Compound & Symmetry & System & Method & Result \\
\hline
Zn3BeTe4 & I-42m & - & r2SCAN with spin-orbit coupling & split-off energy of the valence edge in r2SCAN 0.881 eV; spin splitting at the valence edge in r2SCAN 0.000 meV; linear coefficient of the valence edge's spin splitting in r2SCAN 0.01 eV Å; share of Rashba's pattern in the valence edge's spins in r2SCAN 0.00 %; spin splitting at the conduction edge in r2SCAN 8 meV \\
Be4OsZr & F-43m & - & r2SCAN meta-GGA & net moment 0.00 μB/atom \\
LTA-type zeolite O2Si & - & S-on-Si substitution (S_Si) & the study of a defect (r2SCAN, against HSE06's band edges) & defect's formation energy in mid-gap, under the growth that favours it 2.81 eV \\
Fe7O18Ti5 & P1 & - & r2SCAN meta-GGA & shear modulus 75 GPa; Young's modulus 200 GPa \\
CaCd2Te4Zn & I-4 & - & r2SCAN+rVV10 & net moment 0.00 μB/atom \\
LiTi3Te6 & P-31m & - & r2SCAN+rVV10 & mean surface energy of the equilibrium shape 0.42 J/m²; share of the equilibrium shape on its main form of face 32 %; flatness of the equilibrium shape 1.75; elongation of the equilibrium shape 1; sphericity of the equilibrium shape 0.88; formation energy of a 5 nm particle -0.800 eV per atom \\
(213) CuInPd2 surface & I4/mmm & - & r2SCAN meta-GGA & work function 4.46 eV \\
CdHg2S2Se & Cmc2_1 & - & r2SCAN+rVV10 & net moment 0.00 μB/atom \\
Ge2MnSe4 & Pnma & - & r2SCAN meta-GGA & shear modulus 14 GPa; Young's modulus 37 GPa \\
LuMoO4 & P-1 & - & r2SCAN meta-GGA & volume 12.5 Å³/atom \\
Hf5O2 & C2/c & - & r2SCAN meta-GGA & elongation of the equilibrium shape 1.03; flatness of the equilibrium shape 1.024; share of the equilibrium shape on its main form of face 25 %; mean surface energy of the equilibrium shape 1.96 J/m²; formation energy of a 5 nm particle -1.386 eV per atom; sphericity of the equilibrium shape 0.94 \\
Sb4Ta5 & I4/m & - & r2SCAN+rVV10 & density 12.35 g/cm³; energy above competing phases -28 meV/atom; cohesive energy 6.10 eV/atom; states at Fermi level 0.39 per eV per atom \\